1. Cl4 Cs2 I2 Te1 in I4/mmm, tetragonal: optPBE-vdW hole mass (harmonic mean over directions) 1.792 m_e
2. SrGaAlS4 in P4/nbm: TM electron effective mass 0.41 m_e
3. Fe1 Ni5 Pd1 Pt1 in Pmmm, orthorhombic, neutral missing Ni atom (v_Ni) (next to 2 Fe, 8 Ni and 2 Pt), pure-element reservoirs, 32-atom supercell: DFT-PBEsol formation energy 1.85 eV
4. (110) ordered Sn0.5Ge0.25Si0.25 surface in I-42d, tetragonal, 4.3-Å-thick slab passivated with hydrogen: DFT-HSE06 calculated smallest direct gap 2.560 eV
5. (001) rock-salt GaP surface, 5.1 Å slab: DFT-r2SCAN surface energy 0.44 J/m2 [observed: GaP (F-43m): surface energy 2 J/m² (single crystal, (111) face, indentation bend fracture)]
6. Ca1 Ge1 P1 Rh2 in I4mm, tetragonal: DFT-PBEsol volume 16.6 Å³/atom
7. (11-20) Gd1 Se2 Tl1 surface in R-3m, rhombohedral, 4.1 Å slab: DFT-PBEsol surface energy 0.49 J/m2
8. Bi2 Hf6 Hg1 in P-62m, hexagonal: DFT-PBEsol density of states within about 0.4 eV of the Fermi level 0.554 states/eV per atom
9. ordered W0.8Mo0.2S2 in R3m, rhombohedral, S-site I (I_S) (site 5 of 10), 1 out of 30: r2SCAN+D3(BJ) lattice constant a 3.175 Å, lattice constant c 94.20 Å, mean distance from the doped site to its 3 nearest neighbours 2.814 Å, change in volume per atom 1.920 %
10. Ca3CuN2O in P4/mmm, (110) surface, 7.4 Å film: HISS (remark: doubtful: it includes the strain energy of another functional's geometry) surface energy 0.64 J/m2
11. Cu1 F6 Si1 in P-1, triclinic: r2SCAN+D4 largest spin moment on one atom 0.825 μB
12. (10-11) Ag2 Cr2 Se6 Ti1 surface in P-31m, trigonal, 8.3 Å slab: DFT-r2SCAN electron affinity 5.16 eV
13. (101) Ge2 W1 surface in I4/mmm, tetragonal, 6.1 Å slab: DFT (LDA) (remark: doubtful: it includes the strain energy of another functional's geometry) surface energy 1.98 J/m2
14. CsH2AsO4 in Fdd2, S substituting for O (site 1 of 2), 1 in 16: DFT-PBEsol calculated widest gap near the Fermi level 3.536 eV, calculated gap between filled and empty levels 3.536 eV
15. Al1 Ca2 Sc2 Zn7 in P2_1, monoclinic, intermediate defect pair: DFT-r2SCAN (remark: doubtful) interaction energy of the pair (negative for attraction) -0.009 eV
16. VTa2NbC4 in R-3m, Mo substituting for Nb, 1 in 4: DFT-HSE06 density of states within about 0.4 eV of the Fermi level 0.292 states/eV per atom